{"formula": "T′-La2CuO4", "sg": "I4/mmm", "xc": "revTPSS", "remark": "doubtful: it includes the strain energy of another functional's geometry", "formation energy [eV per atom]": -2.6}
{"formula": "SnZrO3 (tin zirconium oxide)", "sg": "Pm-3m", "case": "Pm-3m starting model", "xc": "DFT-r2SCAN", "formation energy [eV per atom]": -2.5}
{"formula": "Ta2W3CN4", "sg": "Cm", "xc": "PBE+rVV10L", "remark": "doubtful: it includes the strain energy of another functional's geometry", "formation energy [eV per atom]": -0.7}
{"formula": "Pb3Hf2SnO9 (lead hafnium tin oxide)", "sg": "P3m1", "xc": "MACE-MPA-0 (machine-learned potential)", "formation energy [eV per atom]": -2.3}
{"formula": "Hf2CN", "sg": "C2/m", "case": "atomic ordering with C2/m symmetry", "xc": "DFT (LDA)", "remark": "doubtful: it includes the strain energy of another functional's geometry", "formation energy [eV per atom]": -1.6}
{"formula": "Al3NPAs", "sg": "P3m1", "xc": "DFT-PBEsol", "formation energy [eV per atom]": -0.5}
{"formula": "Fe3Sb4O6F6", "sg": "I-43m", "xc": "PBE+U", "formation energy [eV per atom]": -2.1}
{"formula": "KBiTi2O6 (potassium bismuth titanium oxide)", "sg": "I-42m", "xc": "DFT-r2SCAN", "remark": "doubtful: it includes the strain energy of another functional's geometry", "formation energy [eV per atom]": -2.6}